GGA-PBEsol run on P42/nmc tetragonal Hf0.5Zr0.5O2, Zn on 3.12% of cation sites, compensating O vacancies on 1.56% of O sites, on a (001) polar-phase template at +2% epitaxial strain, in its own energetically favored orientation, one Zr16Hf15ZnO63 quasirandom configuration (remark: the same calculation in r2SCAN+rVV10 missed its lab check; the tetragonal cell is distorted, and is tetragonal only on average; linear only in small fields; functionals disagree widely) finished: mean static relative permittivity at constant strain = 34.3, clamped out-of-plane static dielectric constant with the c axis lying in the film plane = 32.9, smallest eigenvalue of the static εr tensor at zero strain change = 19.3, intermediate principal static κ at fixed strain = 32.4, highest principal static relative permittivity at constant strain = 51.2
GGA-PBEsol run on a (110) superlattice of perovskite SrTiO3 and BaTiO3, 1 and 3 cation planes in turn, stress-free, space group Pm, pseudocubic axes a ≤ b, single domain at 0 K and fixed strain (remark: the same calculation in r2SCAN+rVV10 missed its lab check; the cell is polar, so this may be a frozen ferroelectric's response; omits the quantum motion that keeps real SrTiO3 non-polar) finished: average total (electronic + ionic) dielectric constant = 78.8, out-of-plane εs = 82.7, εs along a = 69.3, static relative permittivity along the b axis = 69.3, static permittivity parallel to the c axis = 97.8